DFT results

| Crystal | Symmetry | System | Theory | Near-Fermi-level density of states (DOS, window half-width ≈ 0.4 eV) [states/eV per atom] |
|---|---|---|---|---|
| VMo4GeSi2 | I4/mcm | - | HSEsol | 0.415 |
| CaRu2P2 | I4/mmm | neutral missing calcium atom, supercell of 25 atoms | PBEsol | 0.383 |